Calculated properties

With OFR2, we obtain for a neutral Zr-on-Hf antisite in HfZr3Sn2N2 (P3m1) (32-atom cell, from the pure elements) (remark: doubtful: it includes the strain energy of another functional's geometry) a formation energy of -0.21 eV.

Calculations on a neutral Se monovacancy (3-fold site) in AlNaSe<sub>2</sub> (No. 12) (32-atom cell, from the pure elements) with DFT-PBEsol yield a formation energy of 3.22 eV.